Simulation summary

## GaMe3 adsorbed on Si0.5Ge0.5(100)-(2×1), with one H on each dimer atom, coverage 0.82 per nm², intact
r2SCAN+rVV10 results
remark: one random arrangement of the alloy; at best metastable, as a reacted form is lower in r2SCAN+rVV10
shortest bond from adsorbate Ga to surface H: 2.05 Å
maximum change in Ga–C bond length upon adsorption: 0.012 Å